DFT results

Crystal & Space group & Theory & Remark & Result \\
\hline
orthorhombic RaNb₈O₁₄ & Pbam & r2SCAN meta-GGA & - & V/N 13 Å3/atom \\
tetragonal Zn₃P₂S₈(212) surface & P-4n2 & r2SCAN meta-GGA & perhaps lowered by a distortion & surface formation energy 0.4 J/m² \\
TiCuAl2 & P4/mmm & r2SCAN meta-GGA & - & K0 127 GPa \\
BaMn2O4 & P21/m & r2SCAN+rVV10 & - & V/N 14 Å3/atom \\